Calculations on substitutional Fe on the C site (Fe_C) in 4H-SiC (P63mc) (4H polytype, quasi-cubic (k) C site, charge +1, 1 unpaired electron, Fe relaxed off the site, like an interstitial beside a vacancy) with r2SCAN + T-matrix (remark: not checked against measurements; the defect's scattering is probably a little low; a charged defect's resonance can depend on the cell's size; leaves out scattering by the defect's spin or reorientation) yield a f_res,min from the phonon scattering phase shifts, sharp or broad resonance of 4.0 THz.